First-principles data

amorphous InGaZnO4 (a-InGaZnO4), In atom (bonded to 6 O; 3.03 Å from the defect) at interstitial H (charge -1; as a hydroxyl; nearest metals Ga at 2.6 Å, Zn at 2.6 Å, Zn at 2.7 Å, In at 3.0 Å and Ga at 3.2 Å); LAK on r2SCAN geometries (remark: such values missed their lab check, which had only other elements; a learned potential made the glass; it may ionize in a larger cell; metals trap two of the electrons, and in HSE06 such forms are almost never as stable as charge +1; includes a lasting rearrangement of the glass; the sign means little, as η is near 1); quadrupole coupling C_Q of ¹¹⁵In -180 MHz